Calculated properties

aqueous oxidation of the Si-Ge bond of SiH2-Ge on an edge of a ten-atom cage cut from silicon and capped with H, as on a (100) face, with Si elsewhere (a cluster model of SiGe) by peracetic acid, single-step oxidation in 1 M etchant, 3 extra water molecules treated explicitly
functional: ωB97M-V/SMD//B3LYP-D4
remark: this method missed its lab check; a structure keeps a stray imaginary mode
electronic energy of the transition state relative to the separated reactants (Ge-O forms, Si-O forms, Si-Ge breaks, O-O breaks and H transfer): 67.6 kJ/mol

NH₃-facilitated water attack on cluster-modeled AlN (Al(OH)₂(H₂O)-NHAl(OH)₂(H₂O)) with Al-N bond rupture in an aqueous medium, microsolvated by 3 additional H2O, c(etchant) = 1 mol/L, bond hydrolysis
functional: ωB97M-V/SMD//B3LYP-D4
remark: this method missed its lab check; includes the metal's uptake of water; the metal may hold too few waters; forms with a further bridge, which can be much lower, were left out
electronic energy of the transition state relative to the separated reactants (Al-N breaks): -62.9 kJ/mol

the aqueous oxidation of the Ge-Ge bond of GeH2(GeH3)-GeH3 (a cluster model of germanium) by H2O2, no further explicit waters, etchant at 1 mol/L, one-step oxidation
functional: ωB97M-V/SMD//B3LYP-D4
remark: this method missed its lab check; a closed shell was kept, though an open one is lower; probably too high, as this functional overestimates saddles with a long O-O bond
electronic energy of the transition state relative to the separated reactants (2 Ge-O bonds form, Ge-Ge breaks, O-O breaks and H transfer): 153.7 kJ/mol